Calculated properties

1. TaW2MoSe8 [Cm]: LDA (remark: doubtful: it includes the strain energy of another functional's geometry) formation energy -0.67 eV/atom
2. MoSCl3 [P-1], P_S, 1-in-8 replacement: N12 net spin moment of the cell 7.001 μB, largest spin moment on one atom 0.792 μB
3. SnPSe3 [P21/c], Ga_Sn, 1-in-8 replacement: HSE06 calculated widest gap near the Fermi level 1.433 eV, calculated gap between filled and empty levels 0.000 eV; vs expt.: undoped SnPSe3 (P21/c): band gap = 1.73 eV (single crystal)
4. AcZn2VN4 [I-42m], (100) face, 10.7 Å slab: r2SCAN calculated band gap 1.00 eV
5. FrAgSnF6 [P312]: HSE06 volume 23.1 Å³/atom
6. L12 ScRh3, (311) face, 4.7 Å slab: HSE06 work function 4.43 eV
7. W4MoS6Te4 [Cm]: LDA (remark: doubtful: it includes the strain energy of another functional's geometry) formation energy -0.66 eV/atom
8. Ni3Ag3Sn2 [R-3m], (11-20) face, 10.9 Å slab: SCAN+rVV10 work function 4.69 eV
9. Ca6La3Al2GaN3 [C2/m]: SG4 density of states within about 0.4 eV of the Fermi level 0.809 states/eV per atom
10. NiPt, slab model of the (001) surface, t ≈ 8 Å, outermost Ni atoms replaced with Fe: PBEsol density of states within about 0.2 eV of the Fermi level 1.023 states/eV per atom, spin polarisation near the Fermi level -39.31 %, largest spin moment on one atom 3.236 μB
11. TiRu2Pt2Al3 [P4mm]: r2SCAN density of states within about 0.4 eV of the Fermi level 0.304 states/eV per atom
12. UO3 [P212121], H_O (site 1 of 3), 1-in-24 replacement: MACE-MPA-0 (machine-learned potential) substitution energy 3.11 eV
13. 6H-perovskite Ba3LaRu2O9, neutral Ru_Ba (9-fold site), 30-atom supercell: PBEsol (remark: doubtful: the cell's symmetry or starting geometry may have kept it from a lower structure) calculated gap between filled and empty levels 0.000 eV
14. Mo3Ga3B [Imm2]: optPBE-vdW (remark: doubtful: it includes the strain energy of another functional's geometry) formation energy 0.23 eV/atom
15. In7Sn5 [Pmm2]: HSE06 density of states within about 0.4 eV of the Fermi level 0.408 states/eV per atom
16. Mg3HgSe4 [P-43m]: DD-RSH-CAM calculated widest gap near the Fermi level 2.862 eV, calculated gap between filled and empty levels 2.862 eV
17. Sc7AlN8 [R-3m], O_N (site 2 of 4), with 12.5% oxygen: r2SCAN calculated widest gap near the Fermi level 0.564 eV, calculated gap between filled and empty levels 0.000 eV
18. GaGe2Sb [I-42d], (110) surface, 6.3 Å film: r2SCAN+SOC (remark: doubtful: it includes the strain energy of another functional's geometry) surface energy 0.74 J/m2
19. rhombohedral LaCuO3, Sn_Cu, 1-in-8 replacement: TM density of states within about 0.4 eV of the Fermi level 0.275 states/eV per atom
20. Ag3Te2 [P-421m], (001) surface, 20.5 Å film: HSE06 calculated band gap 0.00 eV
21. face-centered cubic Zr, Hf_Zr, 1-in-27 replacement: r2SCAN+SOC density of states within about 0.4 eV of the Fermi level 1.400 states/eV per atom
22. ZnAlGaSiAs4 [I-4]: rVV10 mean electron effective mass 0.05 m_e
23. Mg2VBr6 [C2/m]: r2SCAN (remark: doubtful: differences from other cells or methods may come from unequal k-meshes, smearings or other settings) hole mass (harmonic mean over directions) 3.775 m_e
24. Ag2CdSiS4 [Pmn21], Nb substituting for Cd, 1 in 4: r2SCAN net spin moment of the cell 1.074 μB, largest spin moment on one atom 0.688 μB